{"formula": "La3InO6", "sg": "Cmc21", "xc": "r²SCANh", "magnetic moment [μB/atom]": 0.00}
{"formula": "CaPdIn4", "sg": "Cmcm", "xc": "r²SCAN+rVV10", "magnetic moment [μB/atom]": 0.00}
{"formula": "Sc7Pd2Te2", "sg": "Imm2", "xc": "r²SCAN", "remark": "the magnetic order is undecided", "magnetic moment [μB/atom]": 0.07}
{"formula": "CoNi2Bi2S2", "sg": "C2/m", "xc": "r²SCAN", "magnetic moment [μB/atom]": 0.00}
{"formula": "Zn2GaVN4", "sg": "I-4", "xc": "r²SCAN", "magnetic moment [μB/atom]": 0.00}
{"formula": "SnSO4", "sg": "P-1", "xc": "r²SCAN+rVV10", "magnetic moment [μB/atom]": 0.00}
{"formula": "Sc5Te4", "sg": "I4/m", "xc": "r²SCAN+rVV10", "remark": "the magnetic order is undecided", "magnetic moment [μB/atom]": 0.47}
{"formula": "NbFeAl", "sg": "Cmcm", "xc": "r²SCAN", "magnetic moment [μB/atom]": 0.00}
{"formula": "Ti2B3", "sg": "Cmcm", "xc": "r²SCAN", "magnetic moment [μB/atom]": 0.00}
{"formula": "Ti4Al", "sg": "Imma", "xc": "GGA-PBEsol", "magnetic moment [μB/atom]": 0.00}
{"formula": "BaV4O10", "sg": "P-1", "xc": "r²SCAN+U", "remark": "the magnetic order is undecided", "magnetic moment [μB/atom]": 0.13}
{"formula": "HfNi4Pd", "sg": "F-43m", "xc": "r²SCAN", "magnetic moment [μB/atom]": 0.20}
{"formula": "anti-Ruddlesden–Popper Ca4As2O", "sg": "I4/mmm", "xc": "r²SCAN", "magnetic moment [μB/atom]": 0.00}
{"formula": "B-phase VO2", "xc": "r²SCANh", "remark": "the magnetic order is undecided", "magnetic moment [μB/atom]": 0.33}
{"formula": "Ba2LuTaO6", "sg": "Fm-3m", "xc": "HSE", "magnetic moment [μB/atom]": 0.00}
{"formula": "Sc2Sn2O7", "sg": "P21/m", "xc": "r²SCAN+rVV10", "magnetic moment [μB/atom]": 0.00}
{"formula": "Hf3TaGa2", "sg": "Fmm2", "xc": "r²SCAN", "magnetic moment [μB/atom]": 0.00}
{"formula": "Cd3BeSe4", "sg": "I-42m", "xc": "r²SCAN", "magnetic moment [μB/atom]": 0.00}
{"formula": "Sr2OsH6", "sg": "Fm-3m", "xc": "r²SCAN", "magnetic moment [μB/atom]": 0.00}
{"formula": "Ag3GeP7", "sg": "P21/m", "xc": "r²SCAN", "magnetic moment [μB/atom]": 0.00}
{"formula": "TaNb4Ni4P4", "sg": "I4/m", "xc": "r²SCAN", "magnetic moment [μB/atom]": 0.00}
{"formula": "Ag8GeAs7Se16", "sg": "P-1", "xc": "r²SCANh", "magnetic moment [μB/atom]": 0.00}
{"formula": "LiAlO2", "sg": "P41212", "xc": "r²SCAN+rVV10", "magnetic moment [μB/atom]": 0.00}
{"formula": "Sr23Hf4VO32", "sg": "Cmmm", "xc": "r²SCAN0", "remark": "the magnetic order is undecided", "magnetic moment [μB/atom]": 0.05}
{"formula": "Cu5S4", "sg": "P-3m1", "xc": "r²SCAN+rVV10", "magnetic moment [μB/atom]": 0.00}
{"formula": "DyFe2Al2B", "sg": "P4/mmm", "xc": "r²SCAN", "remark": "4f moments left out", "magnetic moment [μB/atom]": 0.00}
{"formula": "Sc2Ti2O7", "sg": "Fd-3m", "xc": "r²SCAN", "magnetic moment [μB/atom]": 0.00}
{"formula": "CaYCu", "sg": "Cmcm", "xc": "r²SCAN+rVV10", "magnetic moment [μB/atom]": 0.00}
{"formula": "YSeS", "sg": "Immm", "xc": "r²SCAN", "magnetic moment [μB/atom]": 0.00}
{"formula": "Hg2In2Te", "sg": "R-3m", "xc": "r²SCAN+rVV10", "magnetic moment [μB/atom]": 0.00}
{"formula": "Ba16HfSn7O32", "sg": "C2/m", "xc": "r²SCANh", "magnetic moment [μB/atom]": 0.00}
{"formula": "Sr3LaV3O10", "sg": "P4/mmm", "xc": "r²SCAN", "remark": "the magnetic order is undecided", "magnetic moment [μB/atom]": 0.05}